DFT-LDA gives Bi2RuFeO6 (space group R3) (-3% uniaxial strain along [0001]) an electronic density of states near the Fermi level (within about 0.2 eV) of 0.772 states/eV per atom, a spin polarization near E<sub>F</sub> of 11.80 % and a largest local magnetic moment (spin contribution) of 3.510 μ_B.